Computed values

Ru single atom on pristine 1H-phase NbS2 monolayer, free-standing by rev-vdW-DF2 (remark: not checked against measurements) -> E_b for penetration through the sheet, from the landing site 1.88 eV, through-plane migration barrier across the sheet from the deepest site 2.83 eV
one Hf atom on suspended single-layer 1H-WSe2 containing one W vacancy by r2SCAN+rVV10 (remark: not checked against measurements; the atom falls into the opening, which then holds it; a hop in from further out wasn't calculated; leaving the opening costs more) -> top-to-bottom penetration barrier (E_b) from the as-landed adsorbed state 0.00 eV, activation energy for passing through the sheet from below, starting from the landing site 0.00 eV
one Rh atom on free-standing pristine monolayer 1T-HfS2 by RPBE on r2SCAN+rVV10 geometries (remark: not checked against measurements) -> E_b for penetration through the sheet, from the landing site 2.41 eV
single Al atom on a pristine 2D InSe sheet, one monolayer thick and freestanding by HSE06+rVV10 on r2SCAN+rVV10 geometries (remark: not checked against measurements) -> E_b for penetration through the sheet, from the landing site 0.68 eV
one Ni atom on free-standing monolayer 1H-WSe2 with two neighbouring Se vacancies in the upper face by RPBE on r2SCAN+rVV10 geometries (remark: not checked against measurements) -> top-to-bottom penetration barrier (E_b) from the as-landed adsorbed state 3.16 eV, activation energy for passing through the sheet from below, starting from the landing site 1.53 eV
one Pt atom on free-standing monolayer 1T-HfS2 with one S vacancy in the upper face by r2SCAN+rVV10 (remark: not checked against measurements) -> top-to-bottom penetration barrier (E_b) from the as-landed adsorbed state 2.96 eV, activation energy for passing through the sheet from below, starting from the landing site 0.69 eV
single Na atom on unsupported pristine trigonal-prismatic (1H) monolayer MoS2 at 6% equibiaxial tensile strain by RPBE on r2SCAN+rVV10 geometries (remark: not checked against measurements) -> E_b for penetration through the sheet, from the landing site 4.53 eV
ruthenium adatom on freestanding polycrystalline-type graphene with a 21.8° tilt grain boundary of pentagon-heptagon (5-7) dislocations by RPBE on r2SCAN+rVV10 geometries (remark: not checked against measurements) -> E_b for penetration through the sheet, from the landing site 3.96 eV
one Al atom on free-standing monolayer 1T-ZrS2 with one S vacancy in the upper face by RPBE on r2SCAN+rVV10 geometries (remark: not checked against measurements) -> top-to-bottom penetration barrier (E_b) from the as-landed adsorbed state 1.82 eV, activation energy for passing through the sheet from below, starting from the landing site 1.74 eV
single Ir atom on unsupported pristine trigonal-prismatic (1H) monolayer WSe2 at 4% equibiaxial tensile strain by RPBE on r2SCAN+rVV10 geometries (remark: not checked against measurements; a trap on the path costs more to leave) -> E_b for penetration through the sheet, from the landing site 0.01 eV
lone lithium atom on a free-standing one-layer 1T-TiS2 membrane with one missing S atom in the top face by r2SCAN+rVV10 (remark: not checked against measurements) -> top-to-bottom penetration barrier (E_b) from the as-landed adsorbed state 2.21 eV, activation energy for passing through the sheet from below, starting from the landing site 2.17 eV
single Zr atom on freestanding 1H-TaS2 monolayer with an S divacancy formed by removing the top and bottom S atoms of one column by r2SCAN+rVV10 on rev-vdW-DF2 geometries (remark: not checked against measurements; noisy, as this method makes the sheet falsely magnetic) -> E_b for penetration through the sheet, from the landing site 2.67 eV